With MACE-MPA-0 (machine-learned potential), we obtain for TaWC (space group #12) (under biaxial strain of -1.2% in the (001) plane) an average volume per atom of 13.0 Å³ per atom.

Calculations on Ti₃Mo₃Ge₅ (space group #8) with PET-OMAD-S (machine-learned potential) yield an average volume per atom of 17.4 Å³ per atom.